AlNiP [P-6m2] | r²SCAN (remark: without LO-TO splitting) | highest phonon wavenumber at q = 0 (without LO–TO splitting): 431 1/cm
Al2 C4 Ti3 W3 [P3m1, #156] | GGA-PBEsol (remark: without LO-TO splitting) | highest phonon wavenumber at q = 0 (without LO–TO splitting): 727 1/cm
BiCuO4 [Cmmm], -0.5% biaxial strain in the (001) plane | PET-OMat-S (machine-learned potential) (remark: without LO-TO splitting) | highest phonon wavenumber at q = 0 (without LO–TO splitting): 551 1/cm
Ti3Cu [Pm-3n] | r²SCAN (remark: without LO-TO splitting) | highest phonon wavenumber at q = 0 (without LO–TO splitting): 300 1/cm
Rh3 Sb1 [Pm-3m, #221] | DFT-LDA (remark: without LO-TO splitting) | highest phonon wavenumber at q = 0 (without LO–TO splitting): 237 1/cm
Ga1 In2 P3 [R3, #146] | GGA-PBEsol (remark: without LO-TO splitting) | highest phonon wavenumber at q = 0 (without LO–TO splitting): 351 1/cm
lithium hexafluoroplumbate(IV) [P-31m, #162] | PET-MAD-S 1.6 (machine-learned potential) (remark: without LO-TO splitting) | highest phonon wavenumber at q = 0 (without LO–TO splitting): 520 1/cm
2H-YCuO2 [P6_3/mmc, #194], [0001] axis strained uniaxially by +1.6% | r²SCAN (remark: without LO-TO splitting) | highest phonon wavenumber at q = 0 (without LO–TO splitting): 712 1/cm
Al1 Cu2 Ni1 [F-43m, #216] | vdW-DF-C09 (remark: without LO-TO splitting) | highest phonon wavenumber at q = 0 (without LO–TO splitting): 341 1/cm
C15 TiCr2 | r²SCAN (remark: without LO-TO splitting) | highest phonon wavenumber at q = 0 (without LO–TO splitting): 411 1/cm
Ba2 Pb1 S1 Se3 Sn1 [Pm, #6], cell parameters taken from Ba2CaSnSe3S | PET-MAD-S 1.6 (machine-learned potential) (remark: without LO-TO splitting) | highest phonon wavenumber at q = 0 (without LO–TO splitting): 199 1/cm
Al1 Ga1 In1 N3 [P3m1, #156] | r²SCAN (remark: without LO-TO splitting) | highest phonon wavenumber at q = 0 (without LO–TO splitting): 775 1/cm